Within MACE-MPA-0 (machine-learned potential), CuTiB (space group #63) ((001) in-plane biaxial strain of -2.25%, no out-of-plane cell relaxation) is found to have a lowest optical-branch frequency at the BZ center (negative for an imaginary mode) of 149.7 cm⁻¹.
Within r²SCAN, TaRh2Ni (space group P4/mmm) is found to have a lowest optical-branch frequency at the BZ center (negative for an imaginary mode) of 124.0 cm⁻¹.
Within HSE06, SnCd<sub>2</sub>SiAs<sub>4</sub> (space group #121) is found to have an elastic stiffness constant C<sub>44</sub> of 38.14 GPa, a Poisson's ratio from the Hill-averaged bulk and shear moduli of 0.289, a longitudinal wave speed c<sub>L</sub> in a polycrystal of 4.344 km/s, an aggregate shear-wave velocity V<sub>S</sub> of 2.365 km/s and a θ<sub>D</sub>^el of 264.8 K.
CdRb<sub>2</sub>O<sub>2</sub> (space group #72) was studied in r²SCAN (remark: without LO-TO splitting), where its ω<sub>max</sub>(Γ) equals 429 cm⁻¹.
HfPtGe2 (space group P4/nmm) (on the lattice of HfCoGe2) was studied in r²SCAN, where its mean nearest-neighbour distance equals 2.645 Å and its average Pt-site bond length (4 nearest neighbors) equals 2.597 Å.
Within HSE06, Ru<sub>3</sub>NbB (space group #221) is found to have a bulk modulus B of 302 GPa.
ZrHfTl<sub>2</sub>S<sub>4</sub>Cl<sub>2</sub> (space group #6) was studied in HSE06, where its volume equals 27.3 A^3/atom.
Within HSE06, TiZrSe<sub>3</sub>Te (space group #156) is found to have an electronic DOS in a window of about ±0.2 eV centered on the Fermi energy of 0.139 states/eV per atom.